Calculations on ζ-CoZn<sub>13</sub> with SevenNet-l3i5 (machine-learned potential) yield a formation energy of -0.06 eV/atom. Calculations on Ag<sub>2</sub>TaNbO<sub>6</sub> (C2) with DFT (r2SCAN) yield a formation energy of -2.14 eV/atom. Calculations on CrB-type CuZr with PET-OMat-S (machine-learned potential) yield a formation energy of -0.14 eV/atom. With DFT (r2SCAN), we obtain for Sc<sub>2</sub>InAl<sub>3</sub>Mg<sub>3</sub>O<sub>12</sub> (Cm) a formation energy of -3.18 eV/atom.